Calculated properties

## monoclinic ordered SbSe₀.₅S₁.₅ [Cm, No. 8]
HSE06+D3 results
computed bandgap: 1.7 eV

## tetragonal AlSc₅Zn₄ [P4/mmm, No. 123]
HSE results
computed bandgap: 0.0 eV

## PdAg3, (100) film, about 12 Å thick ({0001} on the underlying hexagonal axes), with Zn for the outermost Ag
HSE results
computed bandgap: 0.0 eV

## tetragonal Ga₂Mg₈PbSn [I4/mmm, No. 139]
HSE results
computed bandgap: 0.0 eV

## NbRu2NiAl2 [Amm2], (010) surface, 4.2 Å film
HSE results
computed bandgap: 0.0 eV

## AlOs, (110)-oriented slab, about 11 Å thick, with Fe for the outermost Os
HSE results
computed bandgap: 0.0 eV

## beta-Cu₄Ti, (100)-oriented surface, 4.5 Å film
r²SCAN+D3(BJ) results
computed bandgap: 0.0 eV

## tetragonal CrO₄Sn [I4̄m2, No. 119], (100)-oriented surface, 3.8 Å film
HISS results
computed bandgap: 3.2 eV

## orthorhombic Pt₄TaV₃ [Fmm2, No. 42]
HSE results
computed bandgap: 0.0 eV

## orthorhombic beryllium silicon nitride
BEEF-vdW results
computed bandgap: 5.5 eV

## Tl2HfSe3 [P21/m], sheet, 2 layers
HISS+SOC results
computed bandgap: 1.1 eV

## orthorhombic Ca₂Ni [Pnma, No. 62], (010)-oriented surface, 7.9 Å film
HSE12s results
computed bandgap: 0.0 eV

## LaCoB2 [Cc]
HISS+SOC results
computed bandgap: 0.0 eV

## rhombohedral CoGe₂PdSi₂ [R3m, No. 160], (112̄0)-oriented surface, 5.9 Å film
HSEsol results
computed bandgap: 0.0 eV

## full-Heusler Ni₂SnZr
HSE results
computed bandgap: 0.0 eV
expt.: band gap = 0 eV (Heusler, a metal, no gap)

## tetragonal SiTaZr [I4/mmm, No. 139], (001)-oriented surface, 14.6 Å film
GGA-PBEsol results
computed bandgap: 0.0 eV